Calculated properties

Compound & Case & Theory & Remark & Result \\
\hline
hydroxylated monoclinic HfO2(-111), with 2.3 terminal OH and 2.3 bridging OH per nm² & band of the symmetric Mo-O stretch of O bonded to Hf and Mo (one mode per cell) at the reacting site after the step O-MoO2Cl* + H2O → O-MoO2(OH)* + HCl (earlier: MoO2Cl2 binds at O-H and loses Cl as HCl), 1.3 nm² cell & r²SCAN+rVV10 & not checked against measurements; the product may have lower forms & infrared band strength per cell for out-of-plane polarisation 30 km/mol \\
hydroxylated α-Al$_2$O$_3$(0001) with a bridging OH density of 15.3 nm⁻² & band of the antisymmetric deformation of SiH3 bonded to O (mixed with the O-Si stretch of SiH3 bonded to O; 2 modes per cell) at the reacting site after the step O-H* + SiH3(NSi2H6) → O-SiH3* + disilazane, slab model with a cell area of 1.4 nm² & PBEsol & not checked against measurements; the product may have lower forms; rough, from few k-points & IR band intensity per simulation cell (sum over both field directions parallel to the surface) 150 km/mol \\